At the r²SCAN+U level, Sn₂Co₃Ni₃Li₄O₁₆ (Cm, #8) shows a net magnetization of 0.13 T.

According to r2SCAN meta-GGA, W2Mn3Co (R-3m) has a net magnetization of 0.32 T and a spin polarization at E_F of -26 %.

At the r²SCAN+U level, TiLuF₆ (Immm, #71) shows a net magnetization of 0.084 T.

According to r²SCAN+rVV10, NiCuS₄ (C2/c, #15) has a net magnetization of 0.095 T and a spin polarization at E_F of 17 %.

At the r2SCAN meta-GGA level, NiCo₈ (I4/mmm, #139) shows a net magnetization of 1.87 T and a spin polarization at E_F of -63 %.

According to r2SCAN meta-GGA, Na4BiPu3S8 (R-3m) has a net magnetization of 0.46 T.

According to r²SCAN+rVV10, NbMnTl₆S₈ (P4̄3m, #215) has a net magnetization of 0.054 T.

At the r2SCAN meta-GGA level, Ag₂CoSc₈ (Cm, #8) shows a net magnetization of 0.046 T and a spin polarization at E_F of 2 %.